DFT results

Task: estimate the vdW-DF-cx result for Al1 Cr3 Mn2 Se8 (space group #166).
Answer: largest spin moment on one atom 4.490 μB